DFT results

ordered Ba1.5Sr0.5Pd2Ag (C2); r2SCAN; average distance from Sr to its 15 nearest neighbors: 3.555 angstrom; average distance from Ba to its 15 nearest neighbors: 3.567 angstrom